Computed values

compound; case; theory; remark; result
wurtzite GaN; nitrogen–silicon complex (N_i–Si_Ga), charge +1, spin 1/2, about Cs symmetry, nucleus: Ga with 4 N at 1.90 to 1.92 Å, 1.9 Å from the atom with the most spin, mean of 2 alike; DD-PBE0 on HSE06 geometries; -; "nuclear quadrupole coupling constant (NQCC) of gallium-69 19.6 MHz; integrated spin magnetization in the atom's Voronoi volume -0.004 electrons"
monoclinic Ga2O3; lithium–fluorine complex (Li_Ga–F_O), charge +2, spin 3/2, on the Ga site with 4 O at a mean 1.84 Å and the O site with 4 Ga at a mean 2.01 Å, about Cs symmetry, nucleus: Ga with 4 O at 1.82 to 1.89 Å, 3.55 Å from the atom with the most spin, mean of 2 alike; hybrid DFT (HSE06); the ground state is unsure; "nuclear quadrupole coupling constant (NQCC) of gallium-69 25.3 MHz; electric field gradient asymmetry parameter 0.80; integrated spin magnetization in the atom's Voronoi volume -0.006 electrons; local s-channel spin population (PAW-sphere projection) -0.005 electrons; p-orbital spin population in the atom's PAW sphere -0.010 electrons; integrated d spin density inside the atomic PAW sphere 0.004 electrons"